Calculated properties

At the r²SCAN+rVV10 level, TiO in Pm3̄m shows an EFG asymmetry parameter η at Ti of 0.00 and a magnitude of the ⁴⁹Ti quadrupolar coupling eQV_zz/h of 4.06 MHz.
According to r²SCAN+rVV10, Ti3PdO in Pm-3m has an EFG asymmetry parameter η at Ti of 0.00 and a magnitude of the ⁴⁹Ti quadrupolar coupling eQV_zz/h of 9.30 MHz.